Calculated properties

Crystal & System & Method & Remark & Result \\
\hline
P substituting for Sc at the coincidence interface of Al3Sc(111) with N-terminated wurtzite AlN(000-1) & one solute atom per 1.16 nm², matched at 4:13 surface cells, rotated by 13.9°, AlN strained by 3.2% and 3.2% & DFT (PBEsol) & the same calculation in r2SCAN missed its lab check; an idealized interface, with no sites tried inside the AlN; the conductor would break within itself first; the fracture surfaces are metastable & Rice-Wang change in cleavage work per impurity atom (negative when embrittling), impurity left on the Al$_{3}$Sc side of the cleaved interface -0.96 eV \\
Cr at the Ru(0001)/Ta-terminated WC-type TaN(0001) coincidence interface & area per solute 1.01 nm², supercell with 16:13 surface cells, rotation angle 13.9°, in-plane strains in TaN of 2.2% and 2.2% & r2SCAN meta-GGA & this method missed its lab check; an idealized interface, with no sites tried inside the TaN; the host has moments that may be an artifact; the conductor would break within itself first & Rice-Wang change in cleavage work per impurity atom (negative when embrittling), impurity left on the Ru side of the cleaved interface -0.31 eV; W$_{sep}$(segregated) − W$_{sep}$(clean), solute on the Ru free surface -0.05 J/m^2 \\
interstitial O atom at the Σ5 (310)[001] symmetric tilt boundary of fluorite-structured CoSi$_{2}$ & solute coverage of one atom per 0.89 nm² & RPBE & not checked against measurements; on the faces it's nearly two separate defects; the fracture surfaces are metastable; the host has moments that may be an artifact & Rice-Wang ΔW$_{sep}$ per solute, most favorable free-surface site on either side of the fracture (< 0 embrittling) -1.94 eV \\
W substituted at Al sites of the NiAl/bcc Ta (110)/(110) coincidence interface & interfacial solute density of one atom per 0.70 nm², 2:3 surface cells in coincidence at 0°, tantalum layer strained by 0.1% and 0.1% & RPBE & the same calculation in r2SCAN missed its lab check; an idealized interface, with no sites tried inside the Ta; the conductor would break within itself first & Rice-Wang change in cleavage work per impurity atom (negative when embrittling), impurity left on the NiAl side of the cleaved interface 0.16 eV \\
Zr-for-Cu substitution at the (211) twin boundary in θ-CuAl$_{2}$ & solute coverage of one atom per 0.74 nm² & DFT (PBEsol) & not checked against measurements; a lower, rearranged form isn't counted; may depend strongly on the coverage & Rice-Wang strengthening energy per solute atom (positive = strengthening, negative = embrittling), solute left at its as-cleaved site 0.17 eV \\
interstitial B at the coincidence interface of Si-terminated CoSi2(111) with β-Si3N4(0001) & area per solute 0.49 nm², supercell with 4:1 surface cells, rotation angle 0°, in-plane strains in Si$_{3}$N$_{4}$ of -1.2% and -1.2% & RPBE & the same calculation in r2SCAN missed its lab check; an idealized interface, with no sites tried inside the Si3N4; it's nearly two separate defects in one place; depends on the coverage, as the cell is narrow; the fracture surfaces are metastable; holds only for this coverage, as the guest rebuilds the face; includes a transfer of charge that parted faces wouldn't have & Rice-Wang change in cleavage work per impurity atom (negative when embrittling), impurity left on the Si$_{3}$N$_{4}$ side of the cleaved interface -2.38 eV \\
Ru substituting for W at the coincidence interface of tetragonal WSi$_{2}$(110) with N-terminated TiN(111) & area per solute 0.71 nm², supercell with 4:9 surface cells, rotation angle 0.2°, in-plane strains in TiN of 1.2% and 0.4% & DFT (PBEsol) & the same calculation in r2SCAN missed its lab check; an idealized interface, with no sites tried inside the TiN; the fracture surfaces are metastable & Rice-Wang change in cleavage work per impurity atom (negative when embrittling), impurity left on the WSi$_{2}$ side of the cleaved interface -0.28 eV \\
Mn in place of Ti at the coincidence-lattice heterointerface of C54 TiSi$_{2}$(001) and Ta-terminated WC-type TaN(0001) & a single solute atom per 1.38 nm², 7:19 in-plane cell ratio, misoriented by 4.2°, TaN strained -1.2%/-1.8%, shortest axis taken as a and longest as c & RPBE & the same calculation in r2SCAN missed its lab check; an idealized interface, with no sites tried inside the TaN; the conductor would break within itself first & Rice-Wang change in cleavage work per impurity atom (negative when embrittling), impurity left on the TiSi$_{2}$ side of the cleaved interface -0.29 eV \\
Cu substituting for Si at the coincidence interface of B20 CoSi(001) with Ta-terminated WC-type TaN(0001) & one solute atom per 1.54 nm², matched at 8:21 surface cells, rotated by 0°, TaN strained by -0.5% and -1.5% & RPBE & the same calculation in r2SCAN missed its lab check; an idealized interface, with no sites tried inside the TaN; the interface was relaxed in a higher electronic state; the host has moments that may be an artifact; the conductor would break within itself first & Rice-Wang change in cleavage work per impurity atom (negative when embrittling), impurity left on the CoSi side of the cleaved interface 0.66 eV \\
titanium on Al sites in the RuAl(110) / N-terminated TiN(111) coincidence interface & area per solute 1.64 nm², supercell with 13:21 surface cells, rotation angle 11.3°, in-plane strains in TiN of 1.7% and -1.2% & r2SCAN meta-GGA & this method missed its lab check; an idealized interface, with no sites tried inside the TiN; the host has moments that may be an artifact; may not be fully relaxed & Rice-Wang change in cleavage work per impurity atom (negative when embrittling), impurity left on the TiN side of the cleaved interface 0.51 eV; areal change in work of separation caused by the solute (negative if embrittling), solute on the TiN fracture surface 0.05 J/m^2 \\
Mn segregated to the (21$\bar{3}$1) twin boundary of hcp Ru & solute coverage of one atom per 0.93 nm² & DFT (PBEsol) & only its sign in r2SCAN was checked against measurements & Rice-Wang ΔW$_{sep}$ per solute, most favorable free-surface site on either side of the fracture (< 0 embrittling) -0.36 eV \\
Ag replacing Cu at the coincidence-site interface joining the Al-terminated (001) face of θ-CuAl$_{2}$ to the (001) face of TiN & area per solute 0.72 nm², supercell with 1:4 surface cells, rotation angle 0°, in-plane strains in TiN of 0.3% and 0.3% & DFT (PBEsol) & the same calculation in r2SCAN missed its lab check; an idealized interface, with no sites tried inside the TiN & Rice-Wang change in cleavage work per impurity atom (negative when embrittling), impurity left on the CuAl$_{2}$ side of the cleaved interface -0.13 eV \\